First-principles data

Q: What does transition-state theory on rev-vdW-DF2//r²SCAN+rVV10 give for WF6 adsorbed on a full inhibitor layer of butanethiol (bound by BuSH → C4H9S* + ½ H2; 6.1 per nm²), less one molecule per cell, on W(110) (clean surface) (lateral cell area 1.48 nm², under 10 Pa of gas) (remark: not checked against measurements; the inhibitors move aside, over an unknown barrier; the reference layer relaxed to a lower form; with estimated vibrations)?
A: The log10 of the equilibrium fractional coverage by the intact molecule at 400 °C, ignoring reactions is -3.5.

Task: estimate the transition-state theory on r²SCAN+rVV10 result for (1-ethyl-1,4-cyclohexadiene)(ethylbenzene)ruthenium adsorbed on TiN(111) surface with a full O monolayer at bulk-continuation N sites, one in three O present as O-H (lateral cell area 0.93 nm², under 10 Pa of gas) (remark: not checked against measurements; crowded by its periodic images).
Answer: log10 of the equilibrium fractional coverage by the intact molecule at 250 °C, ignoring reactions -2.0

Task: estimate the transition-state theory on optB88-vdW//r²SCAN+rVV10 result for SiH3(NSi2H6) adsorbed on a full inhibitor layer of aniline (bound by aniline → C6H6N* + ½ H2; 5.4 per nm²), less one molecule per cell, on Cu(111) (clean surface) (lateral cell area 1.48 nm², under 10 Pa of gas) (remark: not checked against measurements; with estimated vibrations).
Answer: log10 of the equilibrium fractional coverage by the intact molecule at 250 °C, ignoring reactions -7.9

Q: What does transition-state theory on ωB97M-V//r²SCAN+rVV10 give for tetrakis(dimethylamido)molybdenum adsorbed on a full inhibitor layer of bis(dimethylamino)dimethylsilane (bound by SiMe2(NMe2)2 + H* → SiC4H12N* + C2H7N; 2.1 per nm²) on amorphous SiO2 surface bearing 4.1 OH groups per nm² (lateral cell area 1.45 nm², under 10 Pa of gas) (remark: not checked against measurements; one patch of a glass that a learned potential made; the slab has a lower form; with estimated vibrations)?
A: The log10 of the equilibrium fractional coverage by the intact molecule at 250 °C, ignoring reactions is -7.7.

Q: What does transition-state theory on HSE06-D3(BJ)//r²SCAN+rVV10 give for bis(ethylcyclopentadienyl)ruthenium adsorbed on a full inhibitor layer of aniline (bound by aniline → aniline*; 3.3 per nm²), less one molecule per cell, on amorphous HfO2 surface with 6.7 F atoms per nm² (lateral cell area 1.19 nm², under 10 Pa of gas) (remark: not checked against measurements; one patch of a glass that a learned potential made; the slab has a lower form; with estimated vibrations)?
A: The log10 of the equilibrium fractional coverage by the intact molecule at 250 °C, ignoring reactions is -3.4.

Task: estimate the transition-state theory on r²SCAN+rVV10 result for MoO2Cl2 adsorbed on a full inhibitor layer of aniline (bound by aniline → C6H6N* + ½ H2; 4.0 per nm²) on Ru(0001), with a quarter layer of O in hcp hollows (2×2) (1.76 nm² cell, gas at 10 Pa) (remark: not checked against measurements; with estimated vibrations).
Answer: log10 of the equilibrium fractional coverage by the intact molecule at 400 °C, ignoring reactions -7.9

Q: What does transition-state theory on HSE06-D3(BJ)//r²SCAN+rVV10 give for Si3H8 adsorbed on H-covered Si0.5Ge0.5(100)-(2×1) in which both atoms of every dimer carry one H each (lateral cell area 1.22 nm², under 10 Pa of gas) (remark: not checked against measurements; one random arrangement of the alloy)?
A: The log10 of the equilibrium fractional coverage by the intact molecule at 250 °C, ignoring reactions is -6.9.

Task: estimate the transition-state theory on rev-vdW-DF2//r²SCAN+rVV10 result for H2 adsorbed on a full inhibitor layer of benzenethiol (bound by PhSH → C6H5S* + ½ H2; 2.0 per nm²) on Mo(110) (clean surface) (lateral cell area 1.54 nm², under 10 Pa of gas) (remark: r2SCAN+rVV10 missed its lab check on layers' densities and losses; includes a rearrangement of the surface).
Answer: log10 of the equilibrium fractional coverage by the intact molecule at 250 °C, ignoring reactions -8.4

Q: What does transition-state theory on optB88-vdW//r²SCAN+rVV10 give for trimethylindium adsorbed on a full inhibitor layer of (dimethylamino)trimethylsilane (bound by SiMe3(NMe2) + H* → SiC3H9* + C2H7N; 2.7 per nm²) on amorphous Al2O3 surface bearing 7.2 OH groups per nm² (lateral cell area 1.11 nm², under 10 Pa of gas) (remark: not checked against measurements; one patch of a glass that a learned potential made; the slab has a lower form; with estimated vibrations)?
A: The log10 of the equilibrium fractional coverage by the intact molecule at 250 °C, ignoring reactions is -5.1.